DFT results

Within r²SCAN with HSE06 band edges, W replacing Sb in BiSnSbO6 (P-31c, trigonal) (in the growth that favours it most) (remark: further charges may be stable) is found to have an E_f(q = +1, EF = E_VBM) of -1.23 eV and an E_f(q = -1, EF = E_VBM) of 4.84 eV. Within HSE06, CsEu2F7 (C2/m, monoclinic) is found to have a calculated energy gap of 5.1 eV. Within r2SCAN, the 193Ir Mössbauer spectrum of AgNiIrF6 (P-31c) is found to have a nuclear quadrupole splitting of Ir of -0.53 mm/s, a principal EFG component Vzz at the Ir site of -3.42 ×10²¹ V/m² and an EFG asymmetry (Ir) of 0.00. MgTiCuIn (P4mm, tetragonal) was studied in r2SCAN, where its spin-wave stiffness constant D equals 352 meV Å² and its exchange stiffness parameter equals 2.0 pJ/m. Within r2SCAN, 193Ir Mössbauer spectroscopy of IrPtZnAl (P4mm, tetragonal) is found to have a nuclear quadrupole splitting of Ir of -0.19 mm/s, a principal EFG component Vzz at the Ir site of -1.26 ×10²¹ V/m² and an EFG asymmetry (Ir) of 0.00. Within r2SCAN, Mn3IrSi (P2_13, cubic) is found to have an absolute value of the nuclear quadrupole coupling constant of iridium of 148 MHz and a position of the highest-frequency peak in the iridium NQR spectrum of 77.1 MHz. A Sr self-interstitial in SrZr(PO4)2 (P-1, triclinic) was studied in r²SCAN with HSE06 band edges (remark: further charges may be stable), where its number of unpaired spins in charge state 0 equals 2. Within HSE06, a Te-on-Sb antisite in GST-124 (R3m, rhombohedral) (site 3a at 0 0 0.57) (remark: further charges may be stable) is found to have a transition level ε(+/-) measured from the VBM of 0.16 eV and a transition level ε(+/-) measured down from the CBM of 0.24 eV.